When an O atom (bonded to 2 Ga and 1 Zn; to 2 Ga and 2 Zn without the defect; 2.22 Å from the defect) at an O vacancy (charge +2; the missing O was bonded to 1 In, 1 Ga and 1 Zn; nearest metals Ga at 2.1 Å, Zn at 2.1 Å, In at 2.5 Å, Ga at 3.0 Å and Zn at 3.4 Å) in InGaZnO4 in the amorphous phase is calculated with r2SCAN (remark: such values missed their lab check; a learned potential made the glass), the ¹⁷O quadrupolar coupling constant C_Q is 4.08 MHz and the EFG asymmetry parameter η is 0.29.